With HSE06 on r2SCAN+rVV10 geometries, we obtain for a freestanding TiO2 thin film with (001) surfaces and 4 cation layers derived from the orthorhombic α-PbO2-type structure (Pbcn) (Miller indices referred to a 4.5 × 5.5 × 4.9 Å cell, clean surface) (remark: not checked against measurements; these methods wrongly put other TiO2 phases below rutile) a relative energy with respect to the bulk rutile phase (P42/mnm) of 433.6 meV per cation and an E_rel of the parent bulk (ref. bulk rutile, P42/mnm) of -6.7 meV per cation.